Calculated properties

wurtzite GaN, Sb(Ga) defect by r2SCAN with HSE06 band edges (remark: further charges may be stable) → transition level ε(+2/+1) measured from the VBM 2.46 eV, transition level ε(+2/+1) measured down from the CBM 0.74 eV, transition level ε(+1/0) measured from the VBM 2.79 eV, donor ionization energy (+1/0) 0.41 eV
CaTa2O(P4O13)(P2O7) (C2/m), Ca vacancy, in the growth that favours it most by r2SCAN with HSE06 band edges (remark: further charges may be stable) → defect formation energy E^f for a mid-gap Fermi level 3.38 eV
MnTa2Se4 (C2/m), (001) slab, Se termination above Ta by r2SCAN → electron work function 5.76 eV
rhombohedral BaTiO3, Ni(Ba) defect by DD-RSH-CAM → transition level ε(+2/+1) measured from the VBM 0.96 eV, transition level ε(+2/+1) measured down from the CBM 4.26 eV, transition level ε(+1/0) measured from the VBM 1.15 eV, donor ionization energy (+1/0) 4.07 eV, acceptor ionization energy (0/-1) 4.90 eV, transition level ε(0/-1) measured down from the CBM 0.32 eV
Bi6WO12 (R-3), (11-20) slab, Bi termination above O and BiO by r2SCAN → azimuthally averaged tensile surface stress 0.2 N/m
AgRuO3 (R-3), (10-14) slab, O termination above O and RuO by r2SCAN → surface energy σ 0.76 J/m^2
chalcopyrite AgAlTe2, (101) slab, Ag termination above Te, from the bulk band edges by r2SCAN+rVV10 → electron affinity 3.57 eV
CdZnS2 (Pmc21), (100) surface, ending in CdS over ZnS, from the bulk band edges by HSE06 → ionisation energy 6.43 eV